Calculations on ordered HoTe0.25Se0.75 in P6_3/mmc, #194 with r2SCAN meta-GGA yield an elongation of the Wulff shape of 1.03, an equilibrium crystal shape (ECS) flatness of 1, a mean specific surface energy of the Wulff polyhedron of 0.77 J/m², an energy of formation of a 5 nm nanocrystal of -1.713 eV atom⁻¹, an ECS sphericity of 0.94 and an area fraction of {0001} facets in the Wulff shape of 3.7 %. Calculations on Co4Ga3Ge in R3, #146 with r2SCAN meta-GGA yield an elongation of the Wulff shape of 1.07, an equilibrium crystal shape (ECS) flatness of 1, a mean specific surface energy of the Wulff polyhedron of 1.62 J/m², an energy of formation of a 5 nm nanocrystal of 0.037 eV atom⁻¹ and an ECS sphericity of 0.96. Calculations on Dy2PtSi3 in Fmmm, #69 with r2SCAN meta-GGA yield an elongation of the Wulff shape of 1.09, an equilibrium crystal shape (ECS) flatness of 1.05, a mean specific surface energy of the Wulff polyhedron of 1.29 J/m², an energy of formation of a 5 nm nanocrystal of -0.894 eV atom⁻¹ and an ECS sphericity of 0.90. With r2SCAN+rVV10, we obtain for Ba3Bi4 in Cmcm, #63 an elongation of the Wulff shape of 1.08, an equilibrium crystal shape (ECS) flatness of 1.02, a Wulff area ratio A_{hkl}/A_total for the dominant form of 24 %, a mean specific surface energy of the Wulff polyhedron of 0.523 J/m², an energy of formation of a 5 nm nanocrystal of -0.822 eV atom⁻¹ and an ECS sphericity of 0.96. With r2SCAN+rVV10, we obtain for Nd4AsS3 in I4/mmm an elongation of the Wulff shape of 1, an equilibrium crystal shape (ECS) flatness of 1.01, a mean specific surface energy of the Wulff polyhedron of 0.83 J/m², an energy of formation of a 5 nm nanocrystal of -2.037 eV atom⁻¹ and an area fraction of {001} facets in the Wulff shape of 33.4 %. With r2SCAN meta-GGA, we obtain for KNi3Ge2 in P6_3/mmc, #194 an elongation of the Wulff shape of 1, an equilibrium crystal shape (ECS) flatness of 1.82, a Wulff area ratio A_{hkl}/A_total for the dominant form of 40 %, a mean specific surface energy of the Wulff polyhedron of 0.87 J/m², an energy of formation of a 5 nm nanocrystal of -0.089 eV atom⁻¹ and an ECS sphericity of 0.89. With r2SCAN+U, we obtain for rhombohedral perovskite LaCrO3 an elongation of the Wulff shape of 1, an equilibrium crystal shape (ECS) flatness of 1.04, a Wulff area ratio A_{hkl}/A_total for the dominant form of 46 %, a mean specific surface energy of the Wulff polyhedron of 1.51 J/m², an energy of formation of a 5 nm nanocrystal of -3.054 eV atom⁻¹ and an ECS sphericity of 0.927. Calculations on Mn5Ga2Al in I4/mmm with r2SCAN meta-GGA yield an elongation of the Wulff shape of 1.06, an equilibrium crystal shape (ECS) flatness of 1, a mean specific surface energy of the Wulff polyhedron of 1.40 J/m² and an energy of formation of a 5 nm nanocrystal of -0.037 eV atom⁻¹. With r2SCAN meta-GGA, we obtain for C15 HfMo2 an elongation of the Wulff shape of 1, an equilibrium crystal shape (ECS) flatness of 1, a mean specific surface energy of the Wulff polyhedron of 2.898 J/m², an energy of formation of a 5 nm nanocrystal of 0.230 eV atom⁻¹ and an ECS sphericity of 0.98. Calculations on Sc5S7 in C2/m, #12 with r2SCAN+rVV10 yield an elongation of the Wulff shape of 1.01, an equilibrium crystal shape (ECS) flatness of 1.17, a Wulff area ratio A_{hkl}/A_total for the dominant form of 40 %, a mean specific surface energy of the Wulff polyhedron of 0.815 J/m², an energy of formation of a 5 nm nanocrystal of -2.063 eV atom⁻¹ and an ECS sphericity of 0.89. With r2SCAN meta-GGA, we obtain for YMg3V4O12 in P1 (remark: with most of the surface rearranged) an elongation of the Wulff shape of 1.04, an equilibrium crystal shape (ECS) flatness of 1.04 and a Wulff area ratio A_{hkl}/A_total for the dominant form of 13 %. Calculations on Mn5Fe5Si6 in Amm2, #38 with r2SCAN meta-GGA yield an elongation of the Wulff shape of 1.02, an equilibrium crystal shape (ECS) flatness of 1.09, a mean specific surface energy of the Wulff polyhedron of 1.989 J/m², an energy of formation of a 5 nm nanocrystal of -0.155 eV atom⁻¹ and an ECS sphericity of 0.97. Calculations on Hf4PdCu in Cmmm, #65 with r2SCAN meta-GGA yield an elongation of the Wulff shape of 1.01, an equilibrium crystal shape (ECS) flatness of 1.1, a mean specific surface energy of the Wulff polyhedron of 1.926 J/m², an energy of formation of a 5 nm nanocrystal of -0.039 eV atom⁻¹ and an ECS sphericity of 0.95. With r2SCAN+rVV10, we obtain for LiY2Zn16 in R3m an elongation of the Wulff shape of 1, an equilibrium crystal shape (ECS) flatness of 1.04, a Wulff area ratio A_{hkl}/A_total for the dominant form of 28 %, a mean specific surface energy of the Wulff polyhedron of 1.42 J/m², an energy of formation of a 5 nm nanocrystal of -0.122 eV atom⁻¹ and an ECS sphericity of 0.97. With r2SCAN meta-GGA, we obtain for BaNb4O6 in P4/mmm, #123 an elongation of the Wulff shape of 1, an equilibrium crystal shape (ECS) flatness of 1.25, a Wulff area ratio A_{hkl}/A_total for the dominant form of 42 %, a mean specific surface energy of the Wulff polyhedron of 1.39 J/m², an energy of formation of a 5 nm nanocrystal of -2.508 eV atom⁻¹ and an ECS sphericity of 0.86. Calculations on MgTi3N4 in Cmmm, #65 with r2SCAN meta-GGA yield an elongation of the Wulff shape of 1, an equilibrium crystal shape (ECS) flatness of 1.02, a mean specific surface energy of the Wulff polyhedron of 1.39 J/m², an energy of formation of a 5 nm nanocrystal of -1.646 eV atom⁻¹ and an ECS sphericity of 0.81. With r2SCAN+rVV10, we obtain for Dy5SnSe4 in I4/m, #87 an elongation of the Wulff shape of 1, an equilibrium crystal shape (ECS) flatness of 1.029, a mean specific surface energy of the Wulff polyhedron of 0.75 J/m², an energy of formation of a 5 nm nanocrystal of -1.680 eV atom⁻¹ and an ECS sphericity of 0.81. With r2SCAN+rVV10, we obtain for Ca5Hg3 in I4/mcm, #140 an elongation of the Wulff shape of 1, an equilibrium crystal shape (ECS) flatness of 1.142, a Wulff area ratio A_{hkl}/A_total for the dominant form of 26 %, a mean specific surface energy of the Wulff polyhedron of 0.72 J/m², an energy of formation of a 5 nm nanocrystal of -0.313 eV atom⁻¹ and an ECS sphericity of 0.97. Calculations on GeSi2O6 in C2/c, #15 with r2SCAN meta-GGA yield an elongation of the Wulff shape of 1.59, an equilibrium crystal shape (ECS) flatness of 1.929, a Wulff area ratio A_{hkl}/A_total for the dominant form of 80 %, a mean specific surface energy of the Wulff polyhedron of 0.88 J/m² and an energy of formation of a 5 nm nanocrystal of -2.449 eV atom⁻¹. With r2SCAN meta-GGA, we obtain for Y6Se2S3 in C2/m, #12 an elongation of the Wulff shape of 1, an equilibrium crystal shape (ECS) flatness of 1.005, a Wulff area ratio A_{hkl}/A_total for the dominant form of 66 %, a mean specific surface energy of the Wulff polyhedron of 0.66 J/m², an energy of formation of a 5 nm nanocrystal of -1.818 eV atom⁻¹ and an ECS sphericity of 0.81. With r2SCAN+rVV10, we obtain for Cd4TeSe2S in I-42m, #121 an elongation of the Wulff shape of 1, an equilibrium crystal shape (ECS) flatness of 1.021, a Wulff area ratio A_{hkl}/A_total for the dominant form of 65 %, a mean specific surface energy of the Wulff polyhedron of 0.46 J/m², an energy of formation of a 5 nm nanocrystal of -0.571 eV atom⁻¹ and an ECS sphericity of 0.91. Calculations on Zr2NiGa3 in Cm, #8 with r2SCAN meta-GGA yield an elongation of the Wulff shape of 1.01, an equilibrium crystal shape (ECS) flatness of 1.091, a Wulff area ratio A_{hkl}/A_total for the dominant form of 25 %, a mean specific surface energy of the Wulff polyhedron of 1.68 J/m², an energy of formation of a 5 nm nanocrystal of -0.433 eV atom⁻¹ and an ECS sphericity of 0.95. With r2SCAN meta-GGA, we obtain for HoCo2Si2 in I4/mmm an elongation of the Wulff shape of 1, an equilibrium crystal shape (ECS) flatness of 1.275, a Wulff area ratio A_{hkl}/A_total for the dominant form of 36 %, a mean specific surface energy of the Wulff polyhedron of 2.10 J/m², an energy of formation of a 5 nm nanocrystal of -0.540 eV atom⁻¹ and an ECS sphericity of 0.95. With r2SCAN meta-GGA, we obtain for La9In3O2 in P-3m1, #164 an elongation of the Wulff shape of 1, an equilibrium crystal shape (ECS) flatness of 1.01, a Wulff area ratio A_{hkl}/A_total for the dominant form of 39 %, a mean specific surface energy of the Wulff polyhedron of 0.806 J/m², an energy of formation of a 5 nm nanocrystal of -1.008 eV atom⁻¹ and an ECS sphericity of 0.94.